{"formula": "a 3-atom Ti cluster on Si(111), with one CH3 on each top Si atom", "case": "lowest form found, unreacted with the surface", "xc": "r²SCAN+rVV10", "remark": "this method missed its lab check; rests on an intact structure that is metastable against reacting with the surface", "energy per atom above the bulk-metal reference [eV]": 3.28, "per-atom atomisation energy of the adsorbed cluster into gas-phase atoms, leaving the clean slab [eV]": 1.60}